Simulation summary

GGA-PBEsol predicts that hexagonal Sc6Zr2Ag (space group No. 189) has a lowest optical-branch frequency at the BZ center (negative for an imaginary mode) of 72.53 cm^-1.
GGA-PBEsol gives tetragonal Ta2MoCo (space group No. 123) a lowest optical-branch frequency at the BZ center (negative for an imaginary mode) of 87.29 cm^-1.
GGA-PBEsol gives ScNiCu (space group Cmcm) a lowest optical-branch frequency at the BZ center (negative for an imaginary mode) of 111.3 cm^-1.
GGA-PBEsol predicts that orthorhombic ordered Ba0.5Ca1.5Ge (space group No. 26) has a lowest optical-branch frequency at the BZ center (negative for an imaginary mode) of 57.27 cm^-1.